Simulation summary

[ωB97M-V/SMD//B3LYP-D4 with 12 explicit outer waters and a learned potential's vibrations] aqueous conversion of [As(PO4)(OH)2]²⁻ (trigonal pyramidal, singlet, ligand bound by 1 phosphoryl O) to [AsO(HPO4)(OH)]²⁻ (trigonal pyramidal, singlet, ligand bound by 1 phosphoryl O, protonated at phosphoryl O), balanced by liquid water; ligand, in any protonation state: phosphate (remark: not checked against measurements; unsure by about 10 kJ/mol): ΔG° at 25 °C = 19.0 kJ/mol
[PBE0-D3(BJ)/SMD//B3LYP-D4 with no outer waters] the aqueous conversion of [V(C6H4O2)(H2O)4]⁺ (octahedral, triplet, ligand bound by 2 phenolic O) to [V(C6H5O2)(OH)(H2O)3]⁺ (octahedral, triplet, ligand bound by 1 phenolic O and 1 phenolic OH, protonated at coordinated phenolic O), balanced by liquid water; ligand, in any protonation state: catecholate (remark: not checked against measurements): ΔG° at 25 °C = 16.0 kJ/mol
[LC-ωPBE-D3(BJ)/SMD//B3LYP-D4 with no outer waters] aqueous conversion of [As(C2O4)(OH)2]⁻ (seesaw, singlet, ligand bound by 2 carboxyl O) to [As(C2O4)(OH)2]⁻ (trigonal pyramidal, singlet, ligand bound by 1 carboxyl O), ligand, in any protonation state: oxalate (remark: not checked against measurements): ΔG° at 25 °C = 2.9 kJ/mol
[PBE0-D3(BJ)/SMD//B3LYP-D4 with no outer waters] aqueous conversion of [Au(C2H7NO)2(H2O)]³⁺ (square planar, singlet, ligand bound by 1 alcohol OH and 2 amine N, protonated at alcohol O and coordinated alcohol O) to [Au(C2H7NO)2(H2O)2]³⁺ (square planar, singlet, ligand bound by 2 amine N, protonated at alcohol O ×2), balanced by liquid water; ligand, in any protonation state: ethanolamine (remark: not checked against measurements): ΔG° at 25 °C = 0.1 kJ/mol
[PBE0-D3(BJ)/SMD//B3LYP-D4 with no outer waters] aqueous conversion of [Cu(NH2OH)3(H2O)3]²⁺ (octahedral, doublet, ligand bound by 1 O on N and 2 amine N, protonated at O on N ×2 and amine N) to [Cu(NH2OH)3(H2O)2]²⁺ (square pyramidal, doublet, ligand bound by 1 O on N and 2 amine N, protonated at O on N ×2 and amine N), balanced by liquid water; ligand, in any protonation state: hydroxylamine (remark: not checked against measurements): ΔG° at 25 °C = 1.1 kJ/mol
[PBE0-D3(BJ)/SMD//B3LYP-D4 with no outer waters] aqueous conversion of [Ba(C3H3O4)(H2O)8]⁺ (capped square antiprismatic, singlet, ligand bound by 1 carboxyl O, protonated at carboxyl O) to [Ba(C3H3O4)(H2O)7]⁺ (dodecahedral, singlet, ligand bound by 1 carboxyl O, protonated at carboxyl O), balanced by liquid water; ligand, in any protonation state: malonate (remark: not checked against measurements): ΔG° at 25 °C = -8.8 kJ/mol
[ωB97M-V/SMD//B3LYP-D4 with 12 explicit outer waters and a learned potential's vibrations] the aqueous conversion of [Mo(C4H4O6)(H2O)3]⁺ (octahedral, quartet, ligand bound by 1 alcohol OH and 2 carboxyl O, protonated at alcohol O and coordinated alcohol O) to [Mo(C4H4O6)(H2O)4]⁺ (octahedral, quartet, ligand bound by 1 alcohol O and 1 carboxyl O, protonated at alcohol O and carboxyl O), balanced by liquid water; ligand, in any protonation state: L-tartrate (remark: not checked against measurements; unsure by about 10 kJ/mol): ΔG° at 25 °C = 8.0 kJ/mol
[LC-ωPBE-D3(BJ)/SMD//B3LYP-D4 with no outer waters] aqueous conversion of [Fe(CN)2(H2O)4]⁺ (octahedral, doublet, ligand bound by 2 C) to [Fe(CN)(HCN)(OH)(H2O)3]⁺ (octahedral, sextet, ligand bound by 1 C and 1 N, protonated at C), balanced by liquid water; ligand, in any protonation state: cyanide (remark: not checked against measurements): ΔG° at 25 °C = 4.8 kJ/mol
[ωB97M-V/SMD//B3LYP-D4 with no outer waters] aqueous conversion of [Hf(C3H6NO3)(OH)3(H2O)] (distorted octahedral, singlet, ligand bound by 1 alcohol O and 1 carboxyl O, protonated at amine N) to [Hf(C3H6NO3)(OH)3(H2O)] (octahedral, singlet, ligand bound by 1 amine N and 1 carboxyl O, protonated at alcohol O), ligand, in any protonation state: L-serinate (remark: not checked against measurements): ΔG° at 25 °C = -17.1 kJ/mol
[r2SCAN-D4/SMD//B3LYP-D4 with no outer waters] the aqueous conversion of [ReO3(C3H3O4)(H2O)2] (distorted octahedral, singlet, ligand bound by 1 carboxyl O, protonated at carboxyl O) to [ReO3(C3H3O4)(H2O)] (octahedral, singlet, ligand bound by 2 carboxyl O, protonated at carboxyl O), balanced by liquid water; ligand, in any protonation state: malonate (remark: not checked against measurements): ΔG° at 25 °C = -0.8 kJ/mol
[r2SCAN-D4/SMD//B3LYP-D4 with no outer waters] aqueous conversion of [Zr(C2H5O2)(OH)(H2O)5]²⁺ (distorted capped octahedral, singlet, ligand bound by 1 alcohol O, protonated at alcohol O) to [Zr(C2H5O2)(OH)(H2O)4]²⁺ (octahedral, singlet, ligand bound by 1 alcohol O, protonated at alcohol O), balanced by liquid water; ligand, in any protonation state: ethylene glycol (remark: not checked against measurements): ΔG° at 25 °C = 0.9 kJ/mol
[ωB97M-V/SMD//B3LYP-D4 with 12 explicit outer waters and a learned potential's vibrations] aqueous conversion of [Hf(C3H2O4)2(OH)(H2O)2]⁻ (pentagonal bipyramidal, singlet, ligand bound by 4 carboxyl O) to [Hf(C3H2O4)2(OH)(H2O)]⁻ (octahedral, singlet, ligand bound by 4 carboxyl O), balanced by liquid water; ligand, in any protonation state: malonate (remark: not checked against measurements; unsure by about 10 kJ/mol): ΔG° at 25 °C = 13.0 kJ/mol
[LC-ωPBE-D3(BJ)/SMD//B3LYP-D4 with no outer waters] the aqueous conversion of [Au(C2H6NO)(H2O)2]²⁺ (square planar, singlet, ligand bound by 1 alcohol O and 1 amine N) to [Au(C2H7NO)(OH)(H2O)2]²⁺ (square planar, singlet, ligand bound by 1 amine N, protonated at alcohol O), balanced by liquid water; ligand, in any protonation state: ethanolamine (remark: not checked against measurements): ΔG° at 25 °C = 11.6 kJ/mol
[PBE0-D3(BJ)/SMD//B3LYP-D4 with no outer waters] aqueous conversion of [Mo(C2O4)(OH)2(H2O)2] (distorted octahedral, triplet, ligand bound by 2 carboxyl O) to [MoO(C2O4)(H2O)3] (octahedral, singlet, ligand bound by 2 carboxyl O), balanced by liquid water; ligand, in any protonation state: oxalate (remark: not checked against measurements): ΔG° at 25 °C = 15.2 kJ/mol
[LC-ωPBE-D3(BJ)/SMD//B3LYP-D4 with no outer waters] the aqueous conversion of [Hg(C2H3N3)2(H2O)3]²⁺ (distorted square pyramidal, singlet, ligand bound by 2 ring N, protonated at ring N ×2) to [Hg(C2H3N3)2(H2O)]²⁺ (T-shaped, singlet, ligand bound by 2 ring N, protonated at ring N ×2), balanced by liquid water; ligand, in any protonation state: 1,2,4-triazole (remark: not checked against measurements; a structure keeps a stray imaginary mode): ΔG° at 25 °C = -14.7 kJ/mol
[PBE0-D3(BJ)/SMD//B3LYP-D4 with no outer waters] the aqueous conversion of [Cr(C4H5O6)(H2O)4]²⁺ (octahedral, quartet, ligand bound by 1 alcohol OH and 1 carboxyl O, protonated at alcohol O, carboxyl O and coordinated alcohol O) to [Cr(C4H5O6)(H2O)5]²⁺ (octahedral, quartet, ligand bound by 1 carboxyl O, protonated at alcohol O ×2 and carboxyl O), balanced by liquid water; ligand, in any protonation state: L-tartrate (remark: not checked against measurements): ΔG° at 25 °C = -2.9 kJ/mol
[LC-ωPBE-D3(BJ)/SMD//B3LYP-D4 with no outer waters] aqueous conversion of [Ti(C2H8O7P2)(OH)2(H2O)2]²⁺ (octahedral, singlet, ligand bound by 2 phosphoryl O, protonated at alcohol O and phosphoryl O ×4) to [Ti(C2H6O7P2)(H2O)5]²⁺ (pentagonal bipyramidal, singlet, ligand bound by 2 phosphoryl O, protonated at alcohol O and phosphoryl O ×2), balanced by liquid water; ligand, in any protonation state: 1-hydroxyethane-1,1-diphosphonate (remark: not checked against measurements): ΔG° at 25 °C = 44.1 kJ/mol
[r2SCAN-D4/SMD//B3LYP-D4 with no outer waters] aqueous conversion of [Y(SO4)(OH)(H2O)6] (dodecahedral, singlet, ligand bound by 1 sulfuryl O) to [Y(SO4)(OH)(H2O)5] (pentagonal bipyramidal, singlet, ligand bound by 1 sulfuryl O), balanced by liquid water; ligand, in any protonation state: sulfate (remark: not checked against measurements): ΔG° at 25 °C = 14.9 kJ/mol
[ωB97M-V/SMD//B3LYP-D4 with 12 explicit outer waters and a learned potential's vibrations] aqueous conversion of [WO3(H3SiO4)]⁻ (tetrahedral, singlet, ligand bound by 1 O, protonated at O ×3) to [WO2(H3SiO4)(OH)2]⁻ (square pyramidal, singlet, ligand bound by 1 O, protonated at O ×3), balanced by liquid water; ligand, in any protonation state: silicate (remark: not checked against measurements; unsure by about 10 kJ/mol): ΔG° at 25 °C = 21.0 kJ/mol
[PBE0-D3(BJ)/SMD//B3LYP-D4 with no outer waters] aqueous conversion of [Ca(C4H4O6)(OH)(H2O)4]⁻ (distorted octahedral, singlet, ligand bound by 1 carboxyl O, protonated at alcohol O ×2) to [Ca(C4H3O6)(H2O)4]⁻ (capped trigonal prismatic, singlet, ligand bound by 1 alcohol O, 1 alcohol OH and 1 carboxyl O, protonated at coordinated alcohol O), balanced by liquid water; ligand, in any protonation state: L-tartrate (remark: not checked against measurements): ΔG° at 25 °C = 3.9 kJ/mol
[LC-ωPBE-D3(BJ)/SMD//B3LYP-D4 with no outer waters] the aqueous conversion of [Ga(C5H10NO2S)(H2O)4]²⁺ (octahedral, singlet, ligand bound by 1 amine N and 1 carboxyl O) to [Ga(C5H11NO2S)(OH)(H2O)4]²⁺ (octahedral, singlet, ligand bound by 1 carboxyl O, protonated at amine N), balanced by liquid water; ligand, in any protonation state: L-methioninate (remark: not checked against measurements): ΔG° at 25 °C = 18.3 kJ/mol
[ωB97M-V/SMD//B3LYP-D4 with no outer waters] aqueous conversion of [Ce(C3H6NO2)(H2O)6]²⁺ (distorted dodecahedral, doublet, ligand bound by 2 carboxyl O) to [Ce(C3H6NO2)(H2O)7]²⁺ (capped square antiprismatic, doublet, ligand bound by 2 carboxyl O), balanced by liquid water; ligand, in any protonation state: β-alaninate (remark: not checked against measurements): ΔG° at 25 °C = -0.4 kJ/mol
[PBE0-D3(BJ)/SMD//B3LYP-D4 with no outer waters] aqueous conversion of [Ge(C4H5O5)(OH)3] (tetrahedral, singlet, ligand bound by 1 alcohol O, protonated at carboxyl O ×2) to [Ge(C4H4O5)(OH)2(H2O)] (trigonal bipyramidal, singlet, ligand bound by 1 alcohol O and 1 carboxyl O, protonated at carboxyl O), balanced by liquid water; ligand, in any protonation state: L-malate (remark: not checked against measurements): ΔG° at 25 °C = -10.5 kJ/mol
[ωB97M-V/SMD//B3LYP-D4 with 12 explicit outer waters and a learned potential's vibrations] aqueous conversion of [Cd(C2H7O7P2)(H2O)4]⁺ (octahedral, singlet, ligand bound by 1 alcohol OH and 1 phosphoryl O, protonated at coordinated alcohol O and phosphoryl O ×3) to [Cd(C2H7O7P2)(H2O)5]⁺ (octahedral, singlet, ligand bound by 1 phosphoryl O, protonated at alcohol O and phosphoryl O ×3), balanced by liquid water; ligand, in any protonation state: 1-hydroxyethane-1,1-diphosphonate (remark: not checked against measurements; unsure by about 10 kJ/mol): ΔG° at 25 °C = 4.0 kJ/mol